| crystal | symmetry | case | functional | remark | WF [eV] |
|---|---|---|---|---|---|
| (10-10) PbSc2 surface | P63/mmc | 17.8 Å thick film | LDA | - | 3.79 |
| ZrTa2C3 | Immm | (001) surface, 14.5 Å film | r2SCAN | - | 4.23 |
| PdPtSbI | P3m1 | (11-20) surface, 6.3 Å film | r2SCAN+SOC | - | 4.71 |
| (11-20) MoW2Nb3 surface | P3m1 | 9.1 Å thick film | LDA | - | 4.75 |
| LiOH (anhydrous lithium hydroxide) | - | V_Li (q = 0) in a sheet, supercell size: 24 atoms | revPBE | - | 4.91 |
| (010) Zr3CN2 surface | Immm | 9.3 Å thick film | optB88-vdW | - | 2.62 |
| GaTlSeTe | R3m | nanosheet, number of layers: 3 | PBE+D3(BJ) | doubtful | 4.55 |
| (001) Pd4Se surface | P-421c | 5.6 Å thick film | LDA | - | 5.19 |
| TiSi (titanium monosilicide) | - | (100) slab, ≈10 Å thick, Si → Al substitution at the outermost Si sites | PW91 | - | 3.35 |
| (10-10) ordered Sc0.5In0.5N surface | R-3m | 4.7 Å thick film | PBE | - | 3.30 |
| (010) Si4CGe3 surface | Cm | 9.2 Å thick film | PBE | - | 4.68 |
| Cu (copper) | - | (110) slab, ca. 11 Å thick | r2SCAN | - | 4.37 |